At the LAK on r²SCAN geometries level, an O atom (bonded to 1 In, 1 Ga and 1 Zn; 2.84 Å from the defect) at an O vacancy (charge 0; the missing O was bonded to 1 Ga and 2 Zn; nearest metals Zn at 1.6 Å, Ga at 1.7 Å, Zn at 1.8 Å, Zn at 2.7 Å and Zn at 3.3 Å) in InGaZnO$_4$ in the amorphous phase (remark: such values missed their lab check; a learned potential made the glass) shows a ¹⁷O quadrupole coupling constant (C_Q) of 2.92 MHz.

According to r²SCAN, the B-vacancy pair ($\mathrm{B_{Si}}$–$\mathrm{V_{O}}$) in α-quartz SiO$_2$ (space group P3$_2$21, No. 154) (charge 0, C1 symmetry, local vibrational mode: the 4th highest of 4, in a phonon gap) (remark: its lab check passed, but had no case like this; may lie within the host's longitudinal optical band) has a wave number within the harmonic approximation of 897 cm⁻¹ and a harmonic vibrational frequency with the defect's ¹¹B replaced by ¹⁰B of 904 cm⁻¹.

According to optB88-vdW//rev-vdW-DF2, the reaction Ru(Me-amd)2* + H* → Ru(Me-amd)* + HMe-amd* on Ru(0001) (HMe-amd: N,N'-dimethylacetamidine, Me-amd: N,N'-dimethylacetamidinate) (remark: this method puts whole depositions too far uphill) has a reaction energy with each species adsorbed separately of 0.39 eV.

At the PBEsol on r²SCAN+rVV10 geometries level, a Pca2_1 HfO$_2$ (010) slab in vacuum (6 cation layers) (polar axis c, at +3% biaxial strain, bare) (remark: not checked against measurements) shows a relative energy of the identically strained bulk counterpart (unstrained monoclinic P21/c bulk taken as zero) of 129.5 meV per cation.